Computed values

- Y₂NiTiO₆ (yttrium nickel titanium oxide) (space group R3, #146): r2SCAN+U average partial charge on yttrium by Bader partitioning 2.24 e, average partial charge on nickel by Bader partitioning 1.33 e, average partial charge on titanium by Bader partitioning 2.35 e, average partial charge on oxygen by Bader partitioning -1.36 e
- Ca-Au-In compound CaAuIn (space group P6̄m2, #187): r²SCAN principal EFG component V_zz at the Ca site -0.34 ×10²¹ V/m², η of the EFG at Ca 0.00, magnitude of e²qQ/h at the Ca site 0.339 MHz, highest-frequency Ca NQR line 0.073 MHz, principal EFG component V_zz at the In site 19.2 ×10²¹ V/m², η of the EFG at In 0.00
- La₈Ge₅As (space group I4̄, #82): r²SCAN plasma energy ħω_p 1.36 eV, √⟨v_F²⟩ 1.47 ×10⁵ m/s, resistivity–mean free path product (ρλ) 46.1 ×10⁻¹⁶ Ω m², minimum plasma frequency 1.31 eV, maximum Drude plasma frequency 1.38 eV, resistivity × MFP along the best axis 44.6 ×10⁻¹⁶ Ω m²
- Ni-Zn-Al compound Ni₅Zn₄Al (space group P4/mmm, #123): r²SCAN plasma energy ħω_p 5.81 eV, √⟨v_F²⟩ 6.26 ×10⁵ m/s, resistivity–mean free path product (ρλ) 10.5 ×10⁻¹⁶ Ω m², minimum plasma frequency 4.84 eV, maximum Drude plasma frequency 7.39 eV, resistivity × MFP along the best axis 7.70 ×10⁻¹⁶ Ω m²
- Au₂CsAsS₄ (space group I222, #23): r2SCAN+rVV10 conduction-band effective mass along c 1.1 m_e, b-axis electron effective mass 1.3 m_e, m_e* along a 2.7 m_e
- AlInCo₂Fe₂Ti₂ (space group P4̄m2, #115): r²SCAN average partial charge on titanium by Bader partitioning 1.28 e, average partial charge on iron by Bader partitioning -0.84 e, average partial charge on cobalt by Bader partitioning -1.10 e, average partial charge on indium by Bader partitioning -0.15 e, average partial charge on aluminum by Bader partitioning 1.47 e
- SbNS₂F₆ (space group C2/m, #12): r2SCAN+rVV10 S 3p orbital occupancy per atom 3.3, occupied S 3p band center relative to the valence band maximum -2.32 eV, F 2p orbital occupancy per atom 5.6, occupied F 2p band center relative to the valence band maximum -2.93 eV
- Ag5AsSe4 (space group P1): r2SCAN+rVV10 elastic stiffness constant C11 46.9 GPa, elastic stiffness constant C12 28.2 GPa, elastic stiffness constant C13 28.9 GPa, elastic stiffness constant C22 50.8 GPa, elastic stiffness constant C23 30.4 GPa, elastic stiffness constant C33 59.7 GPa